DFT results

Within r2SCAN+rVV10, the (001) surface of Ti2Rh3 (space group I4/mmm) (22.4 Å film) is found to have a calculated band gap of 0.00 eV.

lithium tellurate (space group P4122) was studied in SCAN, where its calculated band gap equals 3.07 eV.

Within PBEsol, the (100) surface of TaPd2Cu (space group I4/mmm) (3.8 Å film) is found to have a calculated band gap of 0.00 eV.

BaZn (space group P63/mmc) was studied in BEEF-vdW, where its calculated band gap equals 0.00 eV.

Within HSE06+D3(BJ), a nanosheet of Li2ThBr6 (space group P-31m) (1 layer) (remark: doubtful: the k-points may have missed a band edge, or a crossing of bands) is found to have a calculated band gap of 5.60 eV.

Within r2SCAN+SOC, HfCu2Si2 (100) (space group I4/mmm) (7.4 Å film) is found to have a calculated band gap of 0.00 eV.

Within HISS+SOC, a film, in (110) orientation, of Cs2RbScF6 (about 13 Å thick (on the ordered crystal's own axes), with Br for the outermost F) is found to have a calculated band gap of 3.67 eV.

Within HSE12s, the (11-20) surface of AuInBi (space group P63mc) (9.0 Å film) is found to have a calculated band gap of 0.00 eV.